DFT results

formula, space group, case, method, remark, result, lab value
Hf₄CrC₂N₃, I4mm, -, DFT (PBEsol), not the ground state, mean atomic volume 11.2 Å³/atom, -
Na₂TeF₆, P-31m, ordered P-31m structure with 33% unlike-atom pairs, r2SCAN meta-GGA, -, median energy of optical transitions 5.812 eV; total energy with respect to the P312-ordered phase 369.5 meV atom⁻¹, -
Cs₃SF, Pm-3m, -, HSE06 hybrid DFT, -, mean atomic volume 36.6 Å³/atom, -
Mg₂Ga₂S₅, P-3m1, (0001)-plane biaxial strain: -1%, HSE06+D3, -, calculated minimum direct energy gap 2.559 eV; strain energy per atom 2.104 meV atom⁻¹; average of the two in-plane principal stresses (tension taken as positive) -1.568 GPa, -
BaHg₂Bi₄, Cmmm, -, rev-vdW-DF2, -, E_form -0.26 eV/atom, -
Be₂C₃, Pnnm, -, DFT-LDA, -, CBM effective mass 0.35 mₑ, -
Ru₃AgCu₄, P2/m, -, DFT (PBEsol), -, E_form 0.33 eV/atom, -
MgCd2HgS4, I-42m, +1.6% uniaxial strain along [100], HSE06 hybrid DFT, -, calculated band gap Eg 2.19 eV, -
HfPtGe, Pnma, -, r2SCAN meta-GGA, -, bulk modulus 190 GPa, -
HfWO₅, C2/m, ordered Cm structure with 86% unlike-atom pairs, r2SCAN meta-GGA, -, ρ 7.451 g/cm^3; average nearest-neighbor distance 1.890 Å; unit-cell edge length a 7.721 Å; b 7.770 Å; lattice parameter c 6.857 Å; angle β between the conventional lattice vectors a and c 106.6 degrees, -
MoTa2Nb4, C2/m, at 9 GPa, r2SCAN meta-GGA, -, mean density of states in a window of roughly ±0.2 eV centred on EF 1.044 states/eV per atom, -
Pd₆TlSb, P4/mmm, -, N12, -, E_form -0.41 eV/atom, -
GaIn₃AlN₅, R3m, -, HISS, -, calculated band gap Eg 1.87 eV, -
MgZrPd, P-62m, -, optB88-vdW, -, mean atomic volume 19.0 Å³/atom, -
gamma-nickel, -, -1.5% uniaxial deformation along [111], DFT-LDA, -, total magnetic moment per atom 0.57 μB per atom, "unstrained Ni (fcc, Fm-3m): saturation moment per atom 0.6 μB"
RbLiIrCl₆, P-31c, -, r2SCAN meta-GGA, -, total magnetic moment per atom 0.11 μB per atom, -